Calculated properties

Sr3Ga2P4 (C2/c) by HSE06 -> calculated band-gap energy 1.78 eV
monoclinic CaNi3P2 (C2/m, #12) by r²SCAN -> calculated band-gap energy 0.00 eV
orthorhombic PbTm2S4 (Pnma, #62) by HSE06 (remark: 4f levels left out) -> calculated band-gap energy 3.08 eV
monoclinic MgNi7B16O32 (C2, #5) by r2SCAN+U -> calculated band-gap energy 4.03 eV
Ca2ZnSi2O7 (P-421m) by HSE06 -> calculated band-gap energy 5.96 eV
monoclinic ZrSnO4 (P2/c, #13) by HSE06 -> calculated band-gap energy 5.29 eV
rhombohedral sodium hexafluorobismuthate (R-3, #148), start: HSE06 by G0W0@HSE06 with spin-orbit coupling -> calculated band-gap energy 8.20 eV
trigonal BaMnTeO6 (P312, #149) by r2SCAN+U+rVV10 -> calculated band-gap energy 3.00 eV